Formula	Case	Theory	Computed band-gap energy [eV]
HfO<sub>2</sub>	thin film exposing the (001) face, thickness t ≈ 8 Å	HSE06	5.78